Q: What does HSE06, as a correction to r²SCAN+rVV10 give for the (01-12) face of ordered In0.5Al0.5F3 (R-3, rhombohedral) (remark: about 0.5 eV less on a face of like energy)?
A: The ionisation energy by HSE06 is 12.41 eV and the electron affinity by HSE06 at the most stable face is 4.66 eV.

Q: What does HSE06, as a correction to r²SCAN+rVV10 give for the (1 2 -1) face of ThPbO4 (C2/c, monoclinic)?
A: The ionisation energy by HSE06 is 7.59 eV and the electron affinity by HSE06 at the most stable face is 4.44 eV.